DFT results

According to LDA+SOC, intermetallic FePd3Cu in Cmcm, #63 has a net magnetic moment of 0.78 μB/atom.

According to r²SCAN, the Sr_Mg defect in magnesium tungsten oxide (MgW2O6) in Pmn21, #31 (1 of 4 replaced) has a lattice constant a of 7.651 Å, a lattice constant b of 5.312 Å, a lattice constant c of 5.302 Å, a mean distance from the doped site to its 6 nearest neighbours of 2.511 Å and a change in volume per atom of 4.259 %.

According to PET-OMat-S (machine-learned potential), YLaBC2 in I4mm, #107 has a lowest optical phonon at the zone centre (negative if imaginary) of 115.3 cm⁻¹.

According to r²SCAN, I substituting for S in zinc-blende CdS in F-43m (1 in 16) has a lattice constant a of 5.947 Å, a mean distance from the doped site to its 4 nearest neighbours of 3.004 Å and a change in volume per atom of 3.573 %.

At the r²SCAN level, a neutral Bi-on-Sn antisite in LaSnBi2 in P4/mmm (32-atom cell) shows a density of states within about 0.4 eV of the Fermi level of 0.588 states/eV per atom.

At the HISS level, the (0 1 0) surface of indium gallium phosphide (InGaP2) in Cm, #8 (6.0 Å slab) (remark: doubtful: it includes the strain energy of another functional's geometry) shows a surface energy of 0.88 J/m2.

According to HSE06, magnesium zinc cadmium telluride (Mg4ZnCd3Te8) in C2, #5 has a density of 4.690 g/cm³, a mean distance to the nearest neighbour of 2.762 Å, a lattice constant a of 9.127 Å, a lattice constant b of 12.93 Å, a lattice constant c of 9.128 Å and a β of the conventional cell of 90.00 °.

At the vdW-DF-cx level, Hf2Ru in P4/mmm shows a density of states within about 0.2 eV of the Fermi level of 0.721 states/eV per atom.

At the r²SCAN level, the Al_Cu^0 defect (site 2 of 2) in intermetallic Ru2Cu3Al10 in P-1, #2 (cell size N_atoms = 30) shows a density of states within about 0.4 eV of the Fermi level of 0.358 states/eV per atom.

According to PBEsol, the (100) surface of CrAu8Ag2 in P-1 (9.8 Å film) (remark: not the ground state) has a density of states within about 0.2 eV of the Fermi level of 0.410 states/eV per atom, a spin polarisation near the Fermi level of 0.31 % and a largest spin moment on one atom of 3.606 μB.

According to LDA, a neutral Ca-on-La antisite in CaLaSe2 in P4/mmm (32-atom cell, from the pure elements) has a formation energy of -0.20 eV.

At the r²SCAN level, the Sb_Nb defect (site 1 of 3) in Nb3Ta5C2N2 in P3m1, #156 (1 of 12 replaced) shows a lattice constant a of 3.107 Å, a lattice constant c of 19.77 Å, a mean distance from the doped site to its 3 nearest neighbours of 2.548 Å and a change in volume per atom of 0.585 %.

At the GAM level, the P_S^0 defect (next to 2 Cu and 2 Pt) in CuPtPS2 in Cmc21, #36 (cell size N_atoms = 30) shows a theoretical gap between filled and empty levels of 0.000 eV.

At the HSE06 level, the C_i^0 defect in cesium silver chloride (CsAgCl3) in I4/mmm, #139 (40-atom supercell, elemental reference states) (remark: doubtful: it includes the strain energy of another functional's geometry) shows a formation energy of 2.73 eV.

According to HSE06, tetragonal silver thiogallate has a theoretical widest gap near the Fermi level of 2.231 eV and a theoretical gap between filled and empty levels of 2.231 eV. As measured, it has a band gap of 2.7 eV (chalcopyrite, 298 K).

At the r²SCAN level, the In_Mg defect in intermetallic Mg3Pt3Al2 in P63/mcm, #193 (1 of 12 replaced) shows a lattice constant a of 7.615 Å, a lattice constant c of 5.255 Å, a mean distance from the doped site to its 15 nearest neighbours of 3.105 Å and a change in volume per atom of 0.387 %.

At the HSE06 level, PdSiGe2P2 in P1, #1 shows a volume of 18.0 Å³/atom.

According to HSE06+D3, GaIn3Se3S in P1, #1 has a lattice constant a of 3.915 Å, a lattice constant b of 6.797 Å, a lattice constant c of 8.713 Å, a density of 5.061 g/cm³, a mean distance to the nearest neighbour of 2.526 Å and a mean distance from Ga to its 4 nearest neighbours of 2.522 Å.

According to PBEsol, Co4InO8 in F-43m has an elastic constant C44 of 67.54 GPa, a largest spin moment on one atom of 0.200 μB, a Poisson's ratio (Hill average) of 0.366, a longitudinal speed of sound in a polycrystal of 6.192 km/s, a transverse speed of sound in a polycrystal of 2.846 km/s and an elastic Debye temperature of 437.7 K.

At the HSEsol level, a sheet of InGeTe3 in R-3, #148 (thickness of 2 layers) shows an ionization energy of 5.71 eV.

At the r²SCAN level, the V_N^0 defect (site 3 of 3) in Ti8N4O in P-4m2, #115 (cell size N_atoms = 26) shows a mean outward shift of the defect site's first shell of neighbours of 0.012 Å and a largest shift of a host atom of 0.119 Å.

According to SevenNet-l3i5 (machine-learned potential), a neutral Al vacancy in Ga3AlSe2S2 in P3m1 (32-atom cell, from the pure elements) (remark: doubtful: it includes the strain energy of another functional's geometry) has a formation energy of 2.65 eV.

According to DD-RSH-CAM, the P_O defect in mercury(II) oxide (HgO) in P3221, #154 (1 of 12 replaced) has a theoretical widest gap near the Fermi level of 1.867 eV, a theoretical gap between filled and empty levels of 1.867 eV, a net spin moment of the cell of 1 μB and a largest spin moment on one atom of 0.305 μB. Measurements on undoped HgO (montroydite, Pnma) find a band gap of 1.9 eV.

According to HSE06, the V_Si^0 defect (6-fold site) in HfGe3Si2N8 in R3m, #160 (cell size N_atoms = 28) (remark: doubtful: a hybrid seldom loses a moment, so this one has probably kept a false state from its start) has a theoretical widest gap near the Fermi level of 1.527 eV, a theoretical gap between filled and empty levels of 0.695 eV, a net spin moment of the cell of 0.000 μB and a largest spin moment on one atom of 0.431 μB.